{"compound": "bare, unpassivated (0001) surface of the α polymorph of Al2O3", "system": "C atom (bonded to 3 H and C) of intact adsorbed EtOH, θ = 0.73 nm⁻²", "method": "r2SCAN+rVV10", "C-H bond distance [angstrom]": 1.09, "internuclear distance of the carbon-carbon bond [angstrom]": 1.50, "Δz above the uppermost heavy atom of the adsorbate-free surface [angstrom]": 3.0}
{"compound": "surface-hydroxylated m-ZrO2(-111) (4.5 OH_br/nm²)", "system": "C atom (in C2H5S; bonded to 2 H, C and S) of reacted EtSH (split into C2H5S (on Zr) and H (on O)), θ = 0.75 nm⁻²", "method": "r2SCAN+rVV10", "remark": "other products may be lower", "C-H bond distance [angstrom]": 1.09, "internuclear distance of the carbon-carbon bond [angstrom]": 1.52, "C-S bond distance [angstrom]": 1.83, "Δz above the uppermost heavy atom of the adsorbate-free surface [angstrom]": 1.7}
{"compound": "p(2×2)-O/Ir(111) (0.25 ML, fcc hollow)", "system": "C atom (bonded to H, 2 C and Ir, and to Ir of the surface) of intact adsorbed (1,3-cyclohexadiene)(methylcyclopentadienyl)iridium, θ = 0.98 nm⁻²", "method": "r2SCAN+rVV10", "C-H bond distance [angstrom]": 1.24, "internuclear distance of the carbon-carbon bond [angstrom]": 1.48, "C-Ir bond distance [angstrom]": 2.21, "C–Ir bond length to the surface [angstrom]": 2.11, "Δz above the uppermost heavy atom of the adsorbate-free surface [angstrom]": 1.0}
{"compound": "diamond cubic Si", "space_group": "Fd-3m", "system": "interstitial C next to interstitial H, charge 0, C1 symmetry", "method": "PBEsol at r2SCAN's lattice", "d(C–H) at the defect (64-atom host supercell, 1 k-point) [angstrom]": 1.116}
{"compound": "gaseous 1,4-di-tert-butyl-1,4-diazabutadiene (tBu-dad)", "system": "C atom (bonded to 3 H and C; one of 6 alike), isolated molecule", "method": "r2SCAN+rVV10", "C-H bond distance [angstrom]": 1.09, "internuclear distance of the carbon-carbon bond [angstrom]": 1.53}
{"compound": "amorphous SiO2 with 4.1 Si-CH3 groups/nm²", "system": "C atom (in a molecule with no bond to the surface; bonded to H, 2 C and Hf; one of 5 alike) of intact adsorbed HfCp(NMe2)3, θ = 0.69 nm⁻²", "method": "r2SCAN+rVV10", "remark": "one small patch, and a learned potential made the glass", "C-H bond distance [angstrom]": 1.08, "shortest C–C bond length [angstrom]": 1.41, "upper end of the C–C bond-length range [angstrom]": 1.42, "C-Hf bond distance [angstrom]": 2.53, "Δz above the uppermost heavy atom of the adsorbate-free surface [angstrom]": 2.7}
{"compound": "gaseous bis(acetylacetonato)palladium (Pd(acac)2)", "system": "C atom (bonded to H and 2 C; one of 2 alike), isolated molecular species", "method": "r2SCAN+rVV10", "C-H bond distance [angstrom]": 1.08, "internuclear distance of the carbon-carbon bond [angstrom]": 1.40}
{"compound": "pristine molybdenum (110) substrate", "system": "C atom (bonded to 3 H and C) of intact adsorbed EtSH, θ = 0.89 nm⁻²", "method": "r2SCAN+rVV10", "remark": "at best metastable, as a reacted form is lower", "C-H bond distance [angstrom]": 1.09, "internuclear distance of the carbon-carbon bond [angstrom]": 1.51, "Δz above the uppermost heavy atom of the adsorbate-free surface [angstrom]": 4.0}
{"compound": "gaseous di-sec-butylamine (HNsBu2)", "system": "C atom (bonded to 3 H and C; the 2nd highest in binding energy of 3 such), isolated molecular species", "method": "r2SCAN+rVV10", "C-H bond distance [angstrom]": 1.09, "internuclear distance of the carbon-carbon bond [angstrom]": 1.52}
{"compound": "hydroxylated m-HfO2(-111) with terminal and bridging OH coverages of 2.3 and 2.3 nm⁻²", "system": "C atom (bonded to H and 2 C; one of 5 alike) of intact adsorbed PhSH, θ = 0.76 nm⁻²", "method": "r2SCAN+rVV10", "C-H bond distance [angstrom]": 1.08, "internuclear distance of the carbon-carbon bond [angstrom]": 1.39, "Δz above the uppermost heavy atom of the adsorbate-free surface [angstrom]": 2.2}
{"compound": "gaseous dichlorodimethylsilane (SiMe2Cl2)", "system": "C atom (bonded to 3 H and Si; one of 2 alike), isolated molecule", "method": "r2SCAN+rVV10", "C-H bond distance [angstrom]": 1.09, "C-Si bond distance [angstrom]": 1.85}
{"compound": "pristine tungsten (110) substrate", "system": "C atom (in C6H5S; bonded to H and 2 C, and to W of the surface; C-C 1.44 Å, C-surface W 2.53 Å; one of 2 alike) of reacted PhSH (split into C6H5S (on W) and H (on W)), θ = 0.88 nm⁻²", "method": "r2SCAN+rVV10", "remark": "other products may be lower", "C-H bond distance [angstrom]": 1.09, "Δz above the uppermost heavy atom of the adsorbate-free surface [angstrom]": 2.2}
{"compound": "bare Si0.5Ge0.5(100), with buckled dimers (p(2×2))", "system": "C atom (bonded to 3 H and C) of intact adsorbed acetic acid, coverage 0.82 per nm²", "method": "r2SCAN+rVV10", "remark": "one random arrangement of the alloy", "C-H bond distance [angstrom]": 1.09, "internuclear distance of the carbon-carbon bond [angstrom]": 1.48, "Δz above the uppermost heavy atom of the adsorbate-free surface [angstrom]": 3.1}
{"compound": "NH2/NH-terminated a-Si3N4 (4.3 NH2 nm⁻², 4.3 NH nm⁻²)", "system": "C atom (bonded to 3 H and In; one of 3 alike) of intact adsorbed InMe3, θ = 0.86 nm⁻²", "method": "r2SCAN+rVV10", "remark": "one small patch, and a learned potential made the glass; the surface is metastable, as it has a lower form; at best metastable, as a reacted form is lower", "C-H bond distance [angstrom]": 1.09, "C-In bond distance [angstrom]": 2.19, "Δz above the uppermost heavy atom of the adsorbate-free surface [angstrom]": 0.2}
{"compound": "pristine cobalt (0001) substrate", "system": "C atom (in CH3S; bonded to 3 H and S) of reacted MeSH (split into CH3S (on Co) and H (on Co)), θ = 1.19 nm⁻²", "method": "r2SCAN+rVV10", "remark": "other products may be lower", "C-H bond distance [angstrom]": 1.09, "C-S bond distance [angstrom]": 1.83, "Δz above the uppermost heavy atom of the adsorbate-free surface [angstrom]": 3.5}
{"compound": "distorted cubic TaN(100) without adsorbates", "system": "C atom (bonded to 3 H and C) of intact adsorbed EtOH, θ = 0.65 nm⁻²", "method": "r2SCAN+rVV10", "remark": "the thin slab distorts; the surface is metastable, as it has a lower form", "C-H bond distance [angstrom]": 1.09, "internuclear distance of the carbon-carbon bond [angstrom]": 1.51, "Δz above the uppermost heavy atom of the adsorbate-free surface [angstrom]": 3.1}
{"compound": "bare TiSi2 (001) substrate (C54 phase)", "system": "C atom (bonded to H, C and N) of intact adsorbed pyridine, θ = 0.64 nm⁻²", "method": "r2SCAN+rVV10", "remark": "the thin slab distorts; the surface is metastable, as it has a lower form", "C-H bond distance [angstrom]": 1.08, "internuclear distance of the carbon-carbon bond [angstrom]": 1.36, "C-N bond distance [angstrom]": 1.40, "Δz above the uppermost heavy atom of the adsorbate-free surface [angstrom]": 2.6}
{"compound": "bare Pnma-NiSi(010) (shortest cell edge along b)", "system": "C atom (bonded to H and 2 C, and to Ni of the surface; one of 2 alike) of intact adsorbed CoCp(CO)2, θ = 0.89 nm⁻²", "method": "r2SCAN+rVV10", "remark": "the thin slab distorts; the surface is metastable, as it has a lower form; partly dissociated, with a bond stretched by over 18%; a bond of the surface opens", "C-H bond distance [angstrom]": 1.08, "shortest C–C bond length [angstrom]": 1.38, "upper end of the C–C bond-length range [angstrom]": 1.50, "C–Ni bond length to the surface [angstrom]": 2.31, "Δz above the uppermost heavy atom of the adsorbate-free surface [angstrom]": 1.9}
{"compound": "amorphous InGaZnO4 with 6.9 OH groups/nm²", "system": "C atom (in CH3; bonded to 3 H, and to Ga of the surface) of reacted AlMe3 (split into C2H6Al (on O) and CH3 (on Ga)), θ = 0.86 nm⁻²", "method": "r2SCAN+rVV10", "remark": "one small patch, and a learned potential made the glass; the surface is metastable, as it has a lower form; other products may be lower", "C-H bond distance [angstrom]": 1.09, "C–Ga bond length to the surface [angstrom]": 1.95, "Δz above the uppermost heavy atom of the adsorbate-free surface [angstrom]": -0.1}
{"compound": "bare InP(110)", "system": "C atom (in CH3; bonded to 3 H, and to In of the surface) of reacted GaMe3 (split into C2H6Ga (on P) and CH3 (on In)), coverage 0.68 per nm²", "method": "r2SCAN+rVV10", "remark": "other products may be lower", "C-H bond distance [angstrom]": 1.09, "C–In bond length to the surface [angstrom]": 2.17, "Δz above the uppermost heavy atom of the adsorbate-free surface [angstrom]": 1.7}
{"compound": "bare NiAl(110) surface", "system": "C atom (bonded to 3 H and C; one of 4 alike) of intact adsorbed Si(OEt)4, θ = 1.08 nm⁻²", "method": "r2SCAN+rVV10", "remark": "partly dissociated, with a bond stretched by over 18%", "C-H bond distance [angstrom]": 1.09, "internuclear distance of the carbon-carbon bond [angstrom]": 1.51, "Δz above the uppermost heavy atom of the adsorbate-free surface [angstrom]": 3.5}
{"compound": "Ru(0001)-(2×2) with 0.25 ML of O in hcp sites", "system": "C atom (bonded to H, 2 C and Hf; one of 10 alike) of intact adsorbed HfCp2Me2, θ = 0.99 nm⁻²", "method": "r2SCAN+rVV10", "remark": "at best metastable, as a reacted form is lower", "C-H bond distance [angstrom]": 1.08, "shortest C–C bond length [angstrom]": 1.41, "upper end of the C–C bond-length range [angstrom]": 1.42, "C-Hf bond distance [angstrom]": 2.48, "Δz above the uppermost heavy atom of the adsorbate-free surface [angstrom]": 3.7}
{"compound": "pristine copper (111) substrate", "system": "C atom (bonded to 3 H and S) of intact adsorbed MeSH, θ = 1.14 nm⁻²", "method": "r2SCAN+rVV10", "C-H bond distance [angstrom]": 1.09, "C-S bond distance [angstrom]": 1.82, "Δz above the uppermost heavy atom of the adsorbate-free surface [angstrom]": 3.2}
{"compound": "bare RuAl(110) surface", "system": "C atom (bonded to 3 H and Al) of intact adsorbed AlMeCl2, θ = 1.00 nm⁻²", "method": "r2SCAN+rVV10", "remark": "at best metastable, as a reacted form is lower", "C-H bond distance [angstrom]": 1.09, "C-Al bond distance [angstrom]": 1.95, "Δz above the uppermost heavy atom of the adsorbate-free surface [angstrom]": 3.3}